Computed values

Calculations on SiH2(OH)–GeH3 in aqueous solution (pre-attack state, target bond denoted by the dash) with B3LYP-D4/C-PCM yield a Si-Ge distance (bond to the leaving group) of 2.392 Å. With ωB97X-D3(BJ), we obtain for gaseous BMeI2 (name: diiodo(methyl)borane) a B-C distance of 1.554 Å, a B-I distance (center to ligand) of 2.113 Å, a C-B-I angle of 121 degrees and a I-B-I angle of 118 degrees. Calculations on AlH(CH3)Cl on Al-terminated Al3Ti(110) with detailed balance with unit sticking on r2SCAN+rVV10//rev-vdW-DF2 (remark: the same calculation in rev-vdW-DF2 missed its lab check on binding energies; some starts fell apart, so it may be short-lived) yield a log10 of the desorption rate constant in s⁻¹ (200 °C) of -2.8, a log10 of the desorption rate constant in s⁻¹ (300 °C) of 0.7 and a log10 of the desorption rate constant in s⁻¹ (400 °C) of 3.1. With LAK on r2SCAN geometries, we obtain for an O atom (bonded to 2 In and 1 Zn at 1.90 to 2.21 Å) in amorphous indium gallium zinc oxide with an atomic ratio of In:Ga:Zn = 1:1:2 (defect-free quenched configuration #1) (remark: such values missed their lab check; a learned potential made the glass) a quadrupole coupling C_Q of ¹⁷O of 3.88 MHz.